Task: estimate the WC result for ZrTaSiN [R3m].
Answer: volume per atom 14.5 Å3/atom

Task: estimate the PET-OMAD-S (machine-learned potential) result for ordered Ta0.5Nb0.5C [R-3m].
Answer: volume per atom 11.0 Å3/atom

Task: estimate the GGA-PBEsol result for SmYO2F2 [R3m].
Answer: volume per atom 13.4 Å3/atom

Q: What does GFN1-xTB (tight binding) give for W4S3Se5 [P3m1] (-1% biaxial strain in the (0001) plane)?
A: The volume per atom is 17.7 Å3/atom.